According to HSE06 on r²SCAN geometries, an O atom (neighbours Ga at 1.82 Å (which has 3 O), Ga at 1.87 Å (4 O), Ga at 1.99 Å (5 O); 3.69 Å from the defect) at interstitial H (charge 0; as a hydroxyl; nearest metals Ga at 2.2 Å, Ga at 2.6 Å, Ga at 2.7 Å, Ga at 2.7 Å and Ga at 2.7 Å) in amorphous Ga2O3 (remark: not checked against measurements; a learned potential made the glass; this form is never the stable one in HSE06) has a contact hyperfine parameter for O-17 of -64.7 MHz, a smallest-magnitude ¹⁷O A-tensor principal component of -54.1 MHz, an intermediate-magnitude ¹⁷O A-tensor principal component of -54.5 MHz and a ¹⁷O hyperfine tensor eigenvalue of greatest magnitude of -85.5 MHz.
At the PBEsol + Landauer transport level, B at the (11-21)[1-100] symmetric tilt grain boundary in hcp Ru (interstitial, 4.77 solute atoms/nm²) (remark: the same calculation in r2SCAN missed its lab check on pure metals' clean boundaries; may not be converged) shows a RA_doped − RA_clean of 0.249 fΩ m², a resistance-area product of 0.647 fΩ m², a mean electron reflectance of 50.3 % and a specific Landauer conductance (per unit area) of 0.7775 ×10¹⁵ S/m².
At the optB88-vdW//r²SCAN+rVV10 level, the reaction [C4H9S]* + MoO2Cl2 → Cl* + [C4H9S]MoO2Cl at a full inhibitor layer of butanethiol (bound by BuSH + OH* → C4H9S* + H2O; 3.3 per nm²) on amorphous HfO2 film surface with an areal OH density of 6.7/nm² (A = 1.19 nm² per cell) (remark: not checked against measurements; from a constrained structure, not a true saddle; one patch of a glass that a learned potential made; the constraint may raise the top; the products lie above the transition state) shows a ΔE‡ relative to the separated reactants of -0.71 eV.
At the B2GP-PLYP-D3(BJ)//ωB97X-D3(BJ) level, the gas-phase dissociative electron attachment e⁻ + MgH(iPr) → MgH + iPr⁻ (remark: not checked against measurements) shows a thermodynamic threshold (T = 0 K) of 2.47 eV.
According to RPBE//r²SCAN+rVV10, the etch step F2(g) → F (on 1 O) + F (on 1 Ti) (F2 breaking its F-F bond) on bare rutile TiO2(110) (1.15 nm² cell) (remark: not checked against measurements; sensitive to the slab's thickness) has a ΔE_ads before reaction (negative if bound) of 0.14 eV and a product energy with respect to the separated reactants of -1.95 eV.
At the HSE06-D3(BJ)//r²SCAN+rVV10 level, the etch step (*O)3Si(CH3) + HF(g) + H2O(g) → (*O)3SiF + CH4(g) + H2O(g) (HF replacing CH3, with H2O as the proton's relay) on amorphous SiO2 functionalized with Si-CH3 at 4.1 groups per nm² (Si center with bond distances of 1.61, 1.64 and 1.66 Å to O and 1.84 Å to C before reaction, 1.84 Å bond cleaved, 1.45 nm² simulation cell) (remark: not checked against measurements; one patch of a glass that a learned potential made; one site of one small amorphous model) shows a coadsorption energy E_coads of both reactant molecules (negative = bound) of -0.90 eV.
At the transition-state theory on rev-vdW-DF2//r²SCAN+rVV10 level, the reaction SiMe3(NMe2) → SiMe3* + NMe2* (SiMe3(NMe2) = (dimethylamino)trimethylsilane) on clean Ir(111) surface (supercell area 1.02 nm², p_gas = 10 Pa) (remark: this method missed its lab check on sticking probabilities; a structure isn't fully relaxed; the product can fall back, so it assumes a further step that takes 1 s; with estimated vibrations) shows a log10 of the net rate per site in s⁻¹ at 150 °C, ignoring competing reactions of -2.6, a log10 of the net rate per site in s⁻¹ at 250 °C, ignoring competing reactions of -3.0, a log10 of the net rate per site in s⁻¹ at 350 °C, ignoring competing reactions of -4.8 and a log10 of the net rate per site in s⁻¹ at 450 °C, ignoring competing reactions of -6.4.
According to optB88-vdW//rev-vdW-DF2, the reaction ScBr* → Sc* + Br* on Al/Sc-terminated Al3Sc(111) (remark: the same calculation in rev-vdW-DF2 missed its lab check) has an activation energy from the adsorbed reactant of 1.01 eV.
At the r²SCAN + spin-orbit coupling level, C40 VSi2 (remark: not checked against measurements) shows a spin-summed Fermi surface area of 17.4 Å⁻², a ⟨v_F⟩ of 2.87 ×10⁵ m/s and a density of states at the Fermi level of 0.645 states/(eV atom).
At the PBE0-D3(BJ)//ωB97X-D3(BJ) level, the gas-phase dissociation MoOF → MoO + F (remark: not checked against measurements) shows a ΔE_diss(0 K) of 5.85 eV.
According to ωB97M-V/SMD//B3LYP-D4, the third transition state in the aqueous cleavage of the Ge-N bond of Ge(OH)3-NH2 (a cluster model of the oxidised surface of a nitride of Ge) by H2O2 (keeping its O-O bond) (3 further explicit waters, etchant at 1 mol/L, associative path; at this point: 3 H transfers) has a bond order (Wiberg) of the Ge–N linkage to the departing fragment of 0.44, an intrinsic atomic orbital partial charge on the central germanium atom of 1.64 e and an IAO partial charge of the leaving nitrogen atom of -0.74 e.
At the ωB97M-V//ωB97X-D3(BJ) level, the gas-phase dissociative ionization e⁻ + nPr → CH3CH2CH⁺ (rearranged) + H + 2 e⁻ (parent molecule: propyl radical) (remark: not checked against measurements) shows a thermodynamic threshold (T = 0 K) of 10.83 eV.